DFT results

Within GGA-PBEsol, a 2D slab of SbNbC$_{2}$ (uniaxial ΔL/L$_{0}$ = +1.2% along the in-plane direction orthogonal to a shortest lattice vector) is found to have a calculated smallest valence-to-conduction band gap at the same k-point of 1.643 eV. Cd$_{4}$S$_{3}$Se (Amm2, orthorhombic) (under uniaxial strain of +3% in the [010] direction, other dimensions fixed) was studied in GGA-PBE, where its total energy per atom referenced to zero strain equals 5.001 meV/atom and its σ (uniaxial, tension positive) equals 2.249 GPa.